{"formula": "LaYNi₄Sn₂(112̄0) surface", "sg": "P6̄m2", "case": "10.9 Å thin film", "xc": "r2SCAN meta-GGA", "surface energy [J/m²]": 1.35}
{"formula": "Ga2AlP3", "sg": "C2", "case": "(100) surface, 17.3 Å film", "xc": "DFT (PBEsol)", "surface energy [J/m²]": 0.97}